crystal & symmetry & system & method & remark & result \\
\hline
Ru2Al3 & I4/mmm & Pb substituting for Al (next to 9 Al and 5 Ru), 1 in 15 & optB88-vdW & - & average DOS within approximately ±0.4 eV of the Fermi level 0.299 states/eV per atom \\
V$_3$WC$_4$ & Pm$\bar{3}$m, no. 221 & substitutional B impurity at the C site (B$_{\mathrm{C}}$) (next to 6 V), with 25% boron & DFT (LDA) & - & average DOS within approximately ±0.4 eV of the Fermi level 0.527 states/eV per atom \\
double perovskite Ba$_2$MnMoO$_6$ & - & substitutional Rb impurity at the Ba site (Rb$_{\mathrm{Ba}}$), with 12.5% rubidium & DFT-r2SCAN & - & average DOS within approximately ±0.4 eV of the Fermi level 0.135 states/eV per atom; total spin magnetic moment of the cell 19 μ_B; maximum local spin moment 4.297 μ_B \\
SrGaAl2Si & P-3m1 & In substituting for Ga, 1 in 8 & DFT-PBE & - & average DOS within approximately ±0.4 eV of the Fermi level 0.313 states/eV per atom \\
Ta$_4$NbN$_5$ & P$\bar{6}$m2, no. 187 & substitutional Zr impurity at the Nb site (Zr$_{\mathrm{Nb}}$), 1 of 4 replaced & DFT-PBEsol & doubtful & average DOS within approximately ±0.4 eV of the Fermi level 0.134 states/eV per atom \\
NaAlGe & P4/nmm, no. 129 & - & revPBE & - & average DOS within approximately ±0.4 eV of the Fermi level 0.148 states/eV per atom \\
NbMoN$_2$ & P3m1, no. 156 & - & DFT-PBE & - & average DOS within approximately ±0.4 eV of the Fermi level 0.335 states/eV per atom \\
WRuN & P4/nmm, no. 129 & neutral N vacancy (V$_{\mathrm{N}}$), supercell of 24 atoms & DFT-r2SCAN & - & average DOS within approximately ±0.4 eV of the Fermi level 0.665 states/eV per atom \\
yttrium hexaboride & Pm$\bar{3}$m, no. 221 & substitutional La impurity at the Y site (La$_{\mathrm{Y}}$), 1 of 4 replaced & WC & - & average DOS within approximately ±0.4 eV of the Fermi level 0.124 states/eV per atom \\
HfZrCN & P3m1 & neutral N vacancy, 36-atom cell & DFT-r2SCAN & - & average DOS within approximately ±0.4 eV of the Fermi level 0.295 states/eV per atom \\
MgCd & P3m1, no. 156 & substitutional Li impurity at the Mg site (Li$_{\mathrm{Mg}}$) (site 2 of 3), with 16.7% lithium & DFT (LDA) & - & average DOS within approximately ±0.4 eV of the Fermi level 0.344 states/eV per atom \\
In$_3$Te$_4$ & Fd$\bar{3}$m, no. 227 & neutral interstitial C (C$_{\mathrm{i}}$), supercell of 28 atoms & DFT-PBEsol & doubtful: the cells may differ in a second way, such as a distortion that only some of them made, so their differences needn't come from the stated change & average DOS within approximately ±0.4 eV of the Fermi level 0.259 states/eV per atom \\
La$_3$Rh$_3$SnSb$_2$ & Amm2, no. 38 & - & DFT-r2SCAN & - & average DOS within approximately ±0.4 eV of the Fermi level 0.319 states/eV per atom \\
HfRh3 & Pm-3m & Ta substituting for Hf, 1 in 8 & DFT-PBEsol & - & average DOS within approximately ±0.4 eV of the Fermi level 0.874 states/eV per atom \\
HfZrC$_2$ & Pmmn, no. 59 & neutral C vacancy (V$_{\mathrm{C}}$) (next to 2 Hf and 4 Zr), supercell of 32 atoms & DFT-PBEsol & - & average DOS within approximately ±0.4 eV of the Fermi level 0.209 states/eV per atom \\
Ta$_2$NbPC$_2$ & Pm, no. 6 & - & DFT-r2SCAN & - & average DOS within approximately ±0.4 eV of the Fermi level 0.512 states/eV per atom \\